Simulation summary

WNi$_4$Ag$_3$ (space group I4/mmm) (in the WPt$_4$Ag$_3$ lattice) was studied in r2SCAN, where its electronic DOS in a window of about ±0.2 eV centered on the Fermi energy equals 0.582 states/eV per atom, its elastic stiffness constant C$_{11}$ equals 102.3 GPa, its elastic stiffness constant C$_{12}$ equals 30.68 GPa, its elastic stiffness constant C$_{13}$ equals 7.27 GPa, its elastic stiffness constant C$_{33}$ equals -39.85 GPa and its elastic stiffness constant C$_{44}$ equals 31.97 GPa.